{"formula": "Mg2Rh3Si", "sg": "Cmmm", "xc": "r²SCAN", "elastic constant C44 [GPa]": 88.1, "elastic constant C55 [GPa]": 83.7, "elastic constant C66 [GPa]": 100}
{"formula": "CaIrBr6", "sg": "C2/m", "xc": "r2SCAN+rVV10", "site-averaged Ir spin moment (incl. induced contributions) [Bohr magnetons]": 1}
{"formula": "ScMn2Ni9", "sg": "P4/mmm", "xc": "r²SCAN", "ρλ along the worst axis [×10⁻¹⁶ Ω m²]": 18.8, "spin polarization P of the electric current [%]": 21}
{"formula": "Y4RhInGe4", "sg": "C2/m", "xc": "r²SCAN", "Rh–Ge nearest-neighbor distance [Å]": 2.47, "closest Ge–Ge contact distance [Å]": 2.60, "In–Ge nearest-neighbor distance [Å]": 2.85, "Y–Ge nearest-neighbor distance [Å]": 2.92}